Calculated properties

HSE12s gives orthorhombic Lu2BaO4 in Cmcm a lowest optical phonon at the zone centre (negative if imaginary) of 46.85 cm⁻¹.
AM05 gives Fe2RuIn3 in P4/mmm (remark: doubtful: it includes the strain energy of another functional's geometry) a formation energy of 0.27 eV/atom.